First-principles data

Q: What does harmonic transition-state theory on optB88-vdW//rev-vdW-DF2 give for the reaction AlH(CH3)Cl* → Al(CH3)Cl* + H* on Al-terminated NiAl(100) (remark: the same calculation in rev-vdW-DF2 missed its lab check on barriers)?
A: The log10 of the forward rate constant in s⁻¹ at 200 °C is 9.5, the log10 of the forward rate constant in s⁻¹ at 300 °C is 10.1, the log10 of the forward rate constant in s⁻¹ at 400 °C is 10.6, the log10(k_rev/s⁻¹) at 300 °C, per site at unit coverages is 9.5 and the log10 of the reactive uptake coefficient per gas-surface collision at T = 300 °C is 0.0.

Task: estimate the harmonic transition-state theory on RPBE//rev-vdW-DF2 result for the reaction MoH2Cp2* → MoHCp2* + H* on Mo(110) precovered with 1.7 (Cp) per nm² (1.75 nm² cell) (remark: an adsorbate's ring lies on the surface, and has nearly left its metal; may be too fast, as any rise to the separated fragments isn't counted).
Answer: log10 of the forward rate constant in s⁻¹ at 200 °C 10.3, log10 of the forward rate constant in s⁻¹ at 300 °C 10.8 and log10 of the forward rate constant in s⁻¹ at 400 °C 11.1